half-Heusler ScPdBi was studied in r2SCAN, where its shear modulus equals 41 GPa and its E equals 108 GPa. Within r2SCAN, CaZr4(PO4)6 (R-3) is found to have a shear modulus of 45 GPa and an E of 116 GPa. Within r2SCAN, Sm2GeO5 (Pnma) is found to have a shear modulus of 69 GPa and an E of 179 GPa. CuFe$_6$Ga$_2$Ge$_2$Te$_6$ (P-3m1, #164) was studied in r2SCAN, where its shear modulus equals 16 GPa and its E equals 42 GPa. Within r2SCAN, PtAlSi (F-43m, #216) is found to have a shear modulus of 44 GPa and an E of 120 GPa. Within r2SCAN, Nowotny phase Mo$_5$Si$_3$C is found to have a shear modulus of 131 GPa and an E of 334 GPa. Tl$_2$NiMnO$_6$ (R3, #146) was studied in r²SCAN+U, where its shear modulus equals 53 GPa and its E equals 142 GPa. Within r2SCAN, V$_3$MoN$_4$ (P-6m2, #187) is found to have a shear modulus of 269 GPa and an E of 646 GPa. TiAuAl (F-43m) was studied in r2SCAN, where its shear modulus equals 61 GPa and its E equals 159 GPa. Within r2SCAN, RhBe8Ga (R-3m) is found to have a shear modulus of 96 GPa and an E of 236 GPa. Within r2SCAN, Ra6IrAu (R3) is found to have a shear modulus of 5 GPa and an E of 13 GPa. Within r2SCAN, Ca$_3$BSb (Pm-3m, #221) is found to have a shear modulus of 13 GPa and an E of 35 GPa. InPCl8 (I-4) was studied in r²SCAN+rVV10, where its shear modulus equals 4 GPa and its E equals 11 GPa. Ni$_2$WTe$_2$ (Pnma, #62) was studied in r2SCAN, where its shear modulus equals 20 GPa and its E equals 50 GPa. ordered Sc$_{0.125}$Ga$_{0.875}$N (Cm, #8) was studied in r2SCAN, where its shear modulus equals 95 GPa and its E equals 244 GPa. LiCu2S2 (I-42d) was studied in r2SCAN, where its shear modulus equals 39 GPa and its E equals 100 GPa.